r²SCAN run on MgCdCoAs2O8 in P1 finished: average electron effective mass = 0.40 mₑ
r²SCAN run on Mg3ZnSeS2Te in C2, #5 finished: average electron effective mass = 0.24 mₑ
PBEsol run on Na3Ag3As2 in R-3m, #166 (remark: doubtful: the gap is so narrow that the bands may be inverted) finished: average electron effective mass = 0.17 mₑ
r²SCAN run on ordered In0.2Ga0.8As in Cm, #8 finished: average electron effective mass = 0.04 mₑ